Computed values

At the r²SCAN level, tetragonal Ti2AlKO6 in P4/mmm, No. 123 shows a heat of formation of -2.51 eV atom⁻¹.
According to GGA-PBE, monoclinic BaBiO3 in C2/m has a heat of formation of -1.84 eV atom⁻¹.
According to GGA-PBE, rhombohedral ScLaSb2O6 in R3m, No. 160 has an average volume per atom of 18.4 Å³/atom.
At the GGA-PBEsol level, Ba2ZrTiO6 in P4/mmm (+0.5% biaxial strain in the (100) plane) shows an average volume per atom of 13.8 Å³/atom.